Calculated properties

Formula & Space group & System & Functional & Remark & Result \\
\hline
ruthenium (0001) surface, bare before adsorption, with 4.0 × 10¹⁴ O atoms/cm² adsorbed & - & removal of one surface atom as Ru(g), 0.76 nm² surface cell & rev-vdW-DF2//r2SCAN+rVV10 & not checked against measurements; an upper bound & lowest-energy removal cost among the sites examined, any ligands taken off the surface 9.08 eV \\
ordered inverse spinel Zn$_{2}$SnO$_{4}$ & #91 & Cu-for-Zn substitution (CuZn), site 4a, first coordination shell 6 × O, average site–O distance 2.13 Å & DD-RSH-CAM & this charge state isn't settled & d$_{min}$(Cu–O), q = +1 1.96 Å; Cu off-site displacement, q = +1 0.09 Å; d$_{min}$(Cu–O), q = 0 2.02 Å; Cu off-site displacement, q = 0 0.05 Å \\
aqueous-phase Si–C scission by HF$_{2}$⁻ in the Si(OH)$_{3}$-CH$_{2}$SiH$_{3}$ cluster model of SiC or SiCO & - & 4 additional explicit water molecules, 1 M etchant, associative mechanism & ωB97M-V/C-PCM//B3LYP-D4 & this method missed its lab check; the change with temperature is unreliable & log10 of the Eyring rate constant per bond (s⁻¹) at 80 °C and 1 M etchant -9.1 \\
InGaZnO$_{4}$ & #10 & Zr-for-Ga substitution (ZrGa), Ga and Zn ordered in rows, charge +1, atom: O with 1 Ga at 1.90 Å, 1 Zr at 2.00 Å and 2 Zn at 2.00 to 2.44 Å, 2.0 Å from the defect & PBEsol ΔSCF on r2SCAN geometries & such values missed their lab check & oxygen 1s core-electron binding energy minus its value at the same site in the defect-free lattice 0.44 eV; O 1s binding energy minus its site-averaged value in the defect-free lattice 0.70 eV \\
silicon (100) (clean p(2×2) asymmetric-dimer starting surface, HF uptake 0.8 nm⁻²) & - & recoil ejection of F from the surface, 1.18 nm² slab at 0 K, outermost F launched along the outward normal, 1 bond to substrate Si & r2SCAN meta-GGA & - & pre-recoil F–Si bond distance between the kicked species and the surface 1.62 Å; net Bader charge of the kicked fluorine atom prior to recoil -0.86 e \\
pristine (100) surface of TiN & - & bis(ethylbenzene)molybdenum adsorbed on a full inhibitor layer of acetic acid (bound by AcOH → C2H3O2* + ½ H2; 5.6 per nm²), less one molecule per cell,, 1.78 nm² surface unit cell, gas-phase pressure of 10 Pa & transition-state theory on r2SCAN+rVV10 & not checked against measurements; with estimated vibrations & log10 of the equilibrium fractional coverage by the intact molecule at 250 °C, ignoring reactions -5.1 \\
aqueous-phase [ScF(H$_{2}$O)$_{5}$]2+ & - & octahedral coordination, spin singlet & B3LYP-D4/C-PCM with 12 explicit outer waters & - & mean distance from scandium to the coordinated fluorine atoms 1.911 Å; average Sc–O$_{w}$ bond distance 2.169 Å; total number of HBs donated to the outer solvating waters 9; number of HOH···solute hydrogen bonds from the outer waters 1 \\
Ag substituted at the Ta position in non-crystalline TaC & - & site average & r2SCAN meta-GGA & not checked against measurements; a learned potential made the glass & substitution energy relative to bulk Ag and bulk Ta 3.37 eV \\
gas-phase dissociative electron attachment e⁻ + MoCp(allyl)(CO)2 → MoCp(CO)2⁻ + allyl & - & - & B2GP-PLYP-D3(BJ)//ωB97X-D3(BJ) & not checked against measurements & thermodynamic energy threshold E$_{thr}$ at 0 K 1.83 eV \\
aqueous cleavage of the Ga-O bond of Ga(OH)2(H2O)-OSi(OH)3 (a cluster model of a silicate of Ga) by acid hydrolysis with H3O⁺ & - & explicit solvation by 3 extra waters, 1 molar etchant, hydrolytic mechanism & B3LYP-D4/C-PCM & this method missed its lab check; the metal has fewer neighbors than in many solids, so may react far more easily than its film; the metal may hold too few waters; ωB97M-V's barriers on metals are below measured ones; forms with a further bridge, which can be much lower, were left out & ΔG at 25 °C from the lower to the upper of the two points defining the ωB97M-V barrier 40.5 kJ/mol \\
rock-salt MgO with 1 Be for Mg in 16 formula units & - & (001) film at +1% biaxial strain, space group Cm, pseudocubic axes a ≤ b, single domain at 0 K and fixed strain & r2SCAN+rVV10 with PBEsol's Born charges and ε∞ & this method missed its lab check; r2SCAN+rVV10 misses the rise in permittivity seen in real (Be,Mg)O films & orientationally averaged static dielectric constant 10.1; zero-frequency dielectric constant for E ⊥ film plane 9.11; ε$_{a}$(0) 10.6; static permittivity in the b direction 10.6; static k value in the c direction 9.11 \\
gas-phase ion-pair formation e⁻ + SiMe2(NMe2)2 → SiMe2(NMe2)⁺ + NMe2⁻ + e⁻ & - & - & CCSD(T)//ωB97X-D3(BJ) & not checked against measurements & thermodynamic energy threshold E$_{thr}$ at 0 K 9.08 eV \\
gas-phase dissociative ionization e⁻ + MeC≡CMe → CH3CCCH2 + H⁺ + 2 e⁻ & - & parent molecule: 2-butyne & PBE0-D3(BJ)//ωB97X-D3(BJ) & - & thermodynamic energy threshold E$_{thr}$ at 0 K 17.26 eV \\
gas-phase dissociation WF5(SMe) → WF5 + SMe & - & - & B2GP-PLYP-D3(BJ)//ωB97X-D3(BJ) & not checked against measurements & bond dissociation energy at 0 K 2.49 eV \\
POF$_{3}$* dissociation to PF$_{2}$O* + F* at the (111) surface of iridium & - & - & rev-vdW-DF2 & - & d(P–F) at the transition state for the bond being cleaved 1.81 Å; magnitude of the TS imaginary frequency with the slab atoms held fixed 89 cm-1; q$_{Bader}$(ads) at the TS -0.65 e; ZPE difference between transition state and initial state -0.03 eV \\
gaseous CBrI & - & name: bromoiodomethylene & binary-encounter-Bethe (BEB) theory on Hartree-Fock orbitals with an ωB97M-V threshold & not checked against measurements & total electron-impact ionization cross section at 70 eV 10.8 Å²; total electron-impact ionization cross section at 100 eV 10.0 Å²; total electron-impact ionization cross section at 200 eV 7.45 Å²; total electron-impact ionization cross section at 500 eV 4.15 Å²; total electron-impact ionization cross section at 1000 eV 2.47 Å² \\
Al$_{2}$O$_{3}$/cation-terminated In$_{0.5}$Ga$_{0.5}$As(001) & - & O atom (bonded to 4 Al at 1.86 to 2.05 Å; 5.2 Å from the defect's centre; 5.2 Å into the amorphous Al2O3 from the interface) at an O vacancy (charge +2; 5.8 Å into the amorphous Al2O3 from the interface) in a stack & r2SCAN ΔSCF on HSE06 geometries & atoms' shifts narrowly missed their lab check; one small model of the interface; the alloy is an ordered stand-in; atoms move off their sites & O 1s core-level shift relative to the same atom in the defect-free structure 1.76 eV \\
two-atom system of uncharged F and Br in free space & - & most stable electronic state found, E = 0 for the dissociated atoms & scalar-relativistic CCSD(T) & not checked against measurements & V(r = 1.6 Å) -2.184 eV \\
F⁻ attack on a NbO(OH)₂-ONbO(OH)₂ cluster representing Nb₂O₅ with Nb–O bond rupture in aqueous medium & - & alternative path (not the lowest found) with the incoming ligand adding to the metal first, 3 extra explicit waters, 1 M etchant & ωB97M-V/SMD//B3LYP-D4 & this method missed its lab check; the metal has fewer neighbors than in many solids, so may react far more easily than its film; the metal may hold too few waters; ωB97M-V's barriers on metals are below measured ones; forms with a further bridge, which can be much lower, were left out & largest free energy barrier at 25 °C measured from the reactants or any preceding minimum 60.2 kJ/mol \\
o-HfO$_{2}$ & #29 & Ca-for-Hf substitution (CaHf) & DD-RSH-CAM & - & (0/2-) charge transition level above the VBM 1.82 eV; (0/2-) charge transition level below the CBM 5.28 eV \\
wurtzite AlN with In on 8.33% of the cation sites & - & (0001) film at -3% biaxial strain, one quasi-random Al44In4N48 cell, uniform polarization reversal through the layered hexagonal structure & r2SCAN meta-GGA & the same calculation in r2SCAN+rVV10 missed its lab check; real films switch at far lower fields & E$_{c}$ (intrinsic, max. path slope, forward) 59.8 MV/cm; theoretical intrinsic coercivity from the steepest slope of the polarization-reversal path, backward 57.8 MV/cm \\
Mg-substituted polar orthorhombic HfO$_{2}$ with Mg on 6.25% of cation sites and 3.12% of the O sites vacant to compensate it & - & relaxed lattice parameters and positions (zero stress), one Hf$_{30}$Mg$_{2}$O$_{62}$ SQS, no configurational averaging & r2SCAN meta-GGA & not checked against measurements & lattice constant a 5.220 Å; unit-cell edge b 5.035 Å; lattice parameter c 5.074 Å \\
otherwise Cl-covered Ge(001)-2×1 & - & reaction SiH4(g) → SiH3* + H* (dissociative adsorption) at the two atoms of one dimer (bare Ge and bare Ge), 2.56 nm² cell & rev-vdW-DF2//r2SCAN+rVV10 & not checked against measurements; the adsorbed state is at another site & binding energy before reaction (negative if bound) -0.62 eV \\
NbSi$_{2}$ & #181 & (10$\bar{1}$2) facet, outer planes as cut: NbSi/Si/Si/Si at depths of 0.0/0.4/0.8/0.9 Å & RPBE//rev-vdW-DF2 & not checked against measurements; the surface reconstructs far from this termination & γ$_{surf}$ (at mid-range chemical potentials) 2.11 J m-2 \\